Crystal  Symmetry  System  Functional  WF [eV]
tetragonal intermetallic NiPd2Zn3(100) surface  P4/mmm  outermost layer 3 Zn, subsurface NiPd2  DFT (r2SCAN)  3.4
monoclinic FePSe(001) surface  P21/c  outermost layer P, subsurface Se  DFT (r2SCAN)  5.0
tetragonal intermetallic TiPt5Ga(101) surface  P4/mmm  outermost layer half a layer of Pt, subsurface Pt and Pt  DFT (r2SCAN)  5.0
tetragonal intermetallic NbPd6Au(001) surface  P4/mmm  outermost layer 2 Pd, subsurface NbPd  DFT (r2SCAN)  4.5
cubic intermetallic Ho5Mg24(100) surface  I-43m  outermost layer Ho, subsurface 2 Mg  DFT (r2SCAN)  3.3
cubic intermetallic YPd2Bi(111) surface  Fm-3m  outermost layer half a layer of Bi, subsurface Pd  DFT (r2SCAN)  4.5
orthorhombic yttrium rhodium copper silicide Y2Rh2CuSi3(001) surface  Amm2  outermost layer Cu, subsurface Si  DFT (r2SCAN)  3.9
monoclinic scandium zirconium oxide Sc6Zr2O(100) surface  C2/m  outermost layer Zr, subsurface Sc  DFT (r2SCAN)  3.4
cubic plutonium sesquicarbide(100) surface  I-43d  outermost layer Pu2C, subsurface Pu2C  DFT (r2SCAN)  2.9
tetragonal intermetallic V2Pd3(101) surface  I4/mmm  outermost layer Pd, subsurface Pd and V  DFT (r2SCAN)  4.3
hexagonal scandium monosulfide(10-11) surface  P63/mmc  outermost layer S, subsurface Sc and S  DFT (r2SCAN)  3.1
Mg2Au3Al  Cmmm  (110) surface, ending in Mg over Au and Al  DFT (r2SCAN)  3.6
ErPt2Si2  I4/mmm  (101) surface, ending in half a plane of Er over Pt  DFT (r2SCAN)  3.6
orthorhombic lithium germanide Li7Ge2(110) surface  Cmmm  outermost layer Li, subsurface Ge and Li  DFT (r2SCAN)  3.1
cubic iron platinum nitride Fe3PtN(110) surface  Pm-3m  outermost layer FePtN, subsurface 2 Fe  DFT (r2SCAN)  4.5
cubic GeSi64(110) surface  P-43m  outermost layer GeSi16, subsurface 16 Si  DFT (r2SCAN)  4.8
orthorhombic titanium vanadium carbide TiV2C(001) surface  Cmcm  outermost layer half a layer of V, subsurface TiC  DFT (r2SCAN)  3.9
trigonal dihafnium sulfide(10-10) surface  P-3m1  outermost layer half a layer of S, subsurface Hf  DFT (r2SCAN)  4.3
rhombohedral CaSc3B4O12(01-12) surface  R32  outermost layer O, subsurface 2 O  DFT (r2SCAN)  5.8
Sr2MgZn4Sn3  P-4m2  (001) surface, ending in Sr over Sn  DFT (r2SCAN)  2.2
PdAuBi2  P-3m1  (0001) surface, ending in half a plane of Au over Bi  DFT (r2SCAN)  4.6
MnPd6In  P4/mmm  (112) surface, ending in MnPd6In over MnPd6In  DFT (r2SCAN)  4.7
Ti3NiIr2GaAl2  Amm2  (011) surface, ending in TiNiAl over Al  DFT (r2SCAN)  4.5
hexagonal intermetallic Sc5Sn3(10-10) surface  P63/mcm  outermost layer Sn, subsurface Sc  DFT (r2SCAN)  4.5
ScGe2  Cmcm  (001) surface, ending in half a plane of ScGe2 over ScGe2  DFT (r2SCAN)  4.4
tetragonal lanthanum manganese iridium germanide LaMnIrGe2(103) surface  I-4m2  outermost layer half a layer of Mn, subsurface Ir  DFT (r2SCAN)  3.5
orthorhombic nickel tin antimonide Ni4Sn3Sb(011) surface  Pmm2  outermost layer Sb, subsurface 2 Ni  DFT (r2SCAN)  4.7
pyrite-type SiP2  Pa-3  (110) surface, ending in P over Si2P2  DFT (r2SCAN)  4.8
tetragonal intermetallic GdTl(001) surface  P4/mmm  outermost layer Gd, subsurface Tl  DFT (r2SCAN)  3.5
Ca2Pd3In  R-3m  (0001) surface, ending in half a plane of In over Ca  DFT (r2SCAN)  3.1
Ni8N  Fm-3m  (111) surface, ending in 4 Ni over 4 Ni  DFT (r2SCAN)  4.8
orthorhombic titanium oxide Ti4O(001) surface  Pmmm  outermost layer Ti2O, subsurface 2 Ti  DFT (r2SCAN)  3.0